Computed values

r2SCAN+rVV10 predicts that monoclinic AlGa11O18 in Cm has a shear modulus G of 82 GPa and an elastic modulus (E) of 215 GPa.
r²SCAN predicts that tetragonal SnCa8 in I4/mmm has a cell volume per atom of 37.4 Å^3/atom.
RPBE gives the (112) surface plane of tetragonal AlPt5Si in P4/mmm a RPBE ΔE_ads(*O) of 0.40 eV, a ΔE_CO* (RPBE) of -1.59 eV and a ΔE_O* − ΔE_CO* from RPBE of 1.99 eV.
r2SCAN+rVV10 predicts that monoclinic Be3ZnCdS5 in P21 has a cell volume per atom of 17.0 Å^3/atom.
r2SCAN+rVV10 gives orthorhombic Ni2CaSrB2N2 in Pmma a bulk elastic modulus of 130 GPa.
HSE predicts that Ga2AlIrO6 in P21/m has a ΔE_f of -1.88 eV per atom.
the study of doping limits (r2SCAN, against HSE06's band edges) predicts that tetragonal WSm2BaON4 in I4/mcm has a p-type doping limit relative to the valence band maximum of 1.70 eV, an n-type doping limit (E_CBM − E_F) of -0.62 eV and a lower of the two doping limits, each measured into the gap from its band edge of -0.62 eV.
r²SCAN gives Ti5CuSb3 in P63/mcm (face: (0 0 1)) a weighted surface energy of the Wulff shape of 1.33 J/m2, an area fraction of the dominant facet family in the Wulff shape of 56 %, a flatness of the crystal's equilibrium form of 1, an elongation of the Wulff shape of 1.12, an equilibrium morphology sphericity of 0.93 and a formation energy ΔE_f for a 5 nm crystallite of -0.360 eV per atom.
GGA-PBEsol gives Ta2OsB2 in Pmmn a shear modulus G of 176 GPa and an elastic modulus (E) of 445 GPa.
r²SCAN gives rhombohedral Be6BN4 in R3m a calculated band gap E_g of 0.52 eV.
HSE predicts that rhombohedral CaHfC3N6 in R3c has a ΔE_f of -0.68 eV per atom.
r²SCAN gives Rb2Ti2O5 in C2/m a bulk elastic modulus of 66 GPa.